DFT results

bare (111)-oriented iridium surface, Co atom (bonded to 6 C, and to 3 Ir of the surface) of intact adsorbed CoCp2, coverage 0.98 per nm² | r2SCAN on r2SCAN+rVV10 geometries (remark: partly dissociated, with a bond stretched by over 18%; may be in another magnetic state) | Bader charge of Co (ground state) 0.58 e | Bader charge of Co (with the core hole, counting its charge) 0.42 e | adsorbate's gain of Bader electrons with the core hole (which overstates the charge transfer) 1.08